DFT results

According to DD-PBE0 on HSE06 geometries, Hf on Al's site next to Ti on Al's site in wurtzite AlN [P63mc] (charge 0, spin 1, about C1 symmetry, nucleus: N with 2 Al at 1.82 to 1.85 Å, 1 Hf at 2.02 Å and 1 Ti at 2.02 Å, 2.02 Å from the atom with the most spin) (remark: the sign means little, as η is near 1) has a ¹⁴N NQCC of 0.64 MHz.